Simulation summary

| Compound | System | Functional | Remark | Result |
|---|---|---|---|---|
| Ru(0001), with a quarter layer of O in hcp hollows (2×2) | MoO2Cl2 adsorbed, 1.01 nm² cell | r²SCAN+rVV10 | - | difference in cell dipole moment, after minus before adsorption (positive if its positive end points outward) -0.24 e Å; work function change upon adsorption 0.42 eV; vibrational zero-point term in the adsorption energy -0.01 eV; harmonic adsorption entropy at 250 °C and 1 bar -188 J/(mol K) |
| amorphous Si3N4 slab terminated by F (4.3 per nm²) and NH (4.3 per nm²) | aniline adsorbed, in-plane cell area 1.16 nm² | r²SCAN+rVV10 | one patch of a glass that a learned potential made; the slab has a lower form | difference in cell dipole moment, after minus before adsorption (positive if its positive end points outward) 0.40 e Å; vibrational zero-point term in the adsorption energy 0.09 eV; harmonic adsorption entropy at 250 °C and 1 bar -195 J/(mol K) |
| clean TiN(100) | pentanenitrile adsorbed, in-plane cell area 1.16 nm² | r²SCAN+rVV10 | - | difference in cell dipole moment, after minus before adsorption (positive if its positive end points outward) 0.68 e Å; work function change upon adsorption -1.06 eV; vibrational zero-point term in the adsorption energy 0.02 eV; harmonic adsorption entropy at 250 °C and 1 bar -179 J/(mol K) |
| amorphous SiO2 film surface with an areal OH density of 4.1/nm² | tricarbonyl(trimethylenemethane)ruthenium adsorbed, in-plane cell area 1.45 nm² | r²SCAN+rVV10 | one patch of a glass that a learned potential made; the reference surface relaxed to a lower form; the slab has a lower form | difference in cell dipole moment, after minus before adsorption (positive if its positive end points outward) -0.01 e Å; vibrational zero-point term in the adsorption energy 0.03 eV; harmonic adsorption entropy at 250 °C and 1 bar -185 J/(mol K) |
| amorphous HfO2 film surface with an areal OH density of 6.7/nm² | WF6 adsorbed, in-plane cell area 1.19 nm² | r²SCAN+rVV10 | includes a rearrangement of the surface; one patch of a glass that a learned potential made | difference in cell dipole moment, after minus before adsorption (positive if its positive end points outward) -0.27 e Å; vibrational zero-point term in the adsorption energy 0.08 eV; harmonic adsorption entropy at 250 °C and 1 bar -182 J/(mol K) |
| bare copper(111) | (tert-butyl)(dimethylamino)dimethylsilane adsorbed, in-plane cell area 0.88 nm² | r²SCAN+rVV10 | - | difference in cell dipole moment, after minus before adsorption (positive if its positive end points outward) 0.47 e Å; work function change upon adsorption -0.95 eV; vibrational zero-point term in the adsorption energy -0.05 eV; harmonic adsorption entropy at 250 °C and 1 bar -179 J/(mol K) |
| bare Mo(110) | methoxytrimethylsilane adsorbed, 1.12 nm² cell | r²SCAN+rVV10 | - | difference in cell dipole moment, after minus before adsorption (positive if its positive end points outward) 0.79 e Å; work function change upon adsorption -1.30 eV; vibrational zero-point term in the adsorption energy -0.02 eV; harmonic adsorption entropy at 250 °C and 1 bar -189 J/(mol K) |
| amorphous TiO2 film surface with an areal OH density of 4.1/nm² | tricarbonyl(2,3-dimethylbutadiene)ruthenium adsorbed, in-plane cell area 1.46 nm² | r²SCAN+rVV10 | one patch of a glass that a learned potential made | difference in cell dipole moment, after minus before adsorption (positive if its positive end points outward) -0.15 e Å; vibrational zero-point term in the adsorption energy 0.02 eV; harmonic adsorption entropy at 250 °C and 1 bar -197 J/(mol K) |
| hydroxylated monoclinic ZrO2(-111), with 4.5 bridging OH per nm² | H2 adsorbed on a full inhibitor layer of aniline (bound by aniline + OH* → C6H6N* + H2O; 2.3 per nm²), 1.33 nm² cell | r²SCAN+rVV10 | - | difference in cell dipole moment, after minus before adsorption (positive if its positive end points outward) 0.01 e Å; vibrational zero-point term in the adsorption energy 0.06 eV; harmonic adsorption entropy at 250 °C and 1 bar -77 J/(mol K) |